{"formula": "ZnInGaTe₄", "sg": "No. 82", "xc": "GGA-PBE", "remark": "doubtful: it includes the strain energy of another functional's geometry", "energy of mixing from ZnIn2Te4 and ZnGa2Te4 in the I-4 structure [meV/atom]": 1.866}